With PBEsol+DMFT, we obtain for rhombohedral Cr1 Na1 Se2 [R3m, No. 160] a maximum long-time d-shell magnetic moment in the paramagnetic phase of 3.268 μ_B and an instantaneous d-shell moment (maximum over sites) of 3.462 μ_B.

With PBEsol+DMFT, we obtain for manganese replacing chromium (Mn(Cr)) in cubic Laves phase TaCr2 (site fraction 1/16) a maximum long-time d-shell magnetic moment in the paramagnetic phase of 0.513 μ_B and an instantaneous d-shell moment (maximum over sites) of 2.061 μ_B.

With PBEsol+DMFT, we obtain for orthorhombic Ga2 In1 Pd8 [Immm, No. 71] a maximum long-time d-shell magnetic moment in the paramagnetic phase of 0.019 μ_B, an instantaneous d-shell moment (maximum over sites) of 0.700 μ_B and a quasiparticle mass enhancement 1/Z of 1.034.

With PBEsol+DMFT, we obtain for an atomically thin sheet of orthorhombic ordered W0.5Mo0.5S2 [Cmm2, No. 35] (1 ML) a maximum long-time d-shell magnetic moment in the paramagnetic phase of 0.000 μ_B and an instantaneous d-shell moment (maximum over sites) of 1.720 μ_B.

Calculations on La2Co3NiSi4 [P-4m2] with PBEsol+DMFT yield a maximum long-time d-shell magnetic moment in the paramagnetic phase of 0.480 μ_B and an instantaneous d-shell moment (maximum over sites) of 1.449 μ_B.

Calculations on tetragonal Fe4 Ni1 Pt3 [P4/mmm, No. 123] with PBEsol+DMFT yield a maximum long-time d-shell magnetic moment in the paramagnetic phase of 2.627 μ_B and an instantaneous d-shell moment (maximum over sites) of 2.842 μ_B.

With PBEsol+DMFT, we obtain for monoclinic Cr2 Nb1 S6 [C2/m, No. 12] a maximum long-time d-shell magnetic moment in the paramagnetic phase of 2.698 μ_B and an instantaneous d-shell moment (maximum over sites) of 3.036 μ_B.

With PBEsol+DMFT, we obtain for the (001) surface of Co2Pt2Ni3 [I4/mmm] (12.2 Å film) a maximum long-time d-shell magnetic moment in the paramagnetic phase of 1.475 μ_B, an instantaneous d-shell moment (maximum over sites) of 1.837 μ_B and a quasiparticle mass enhancement 1/Z of 3.655.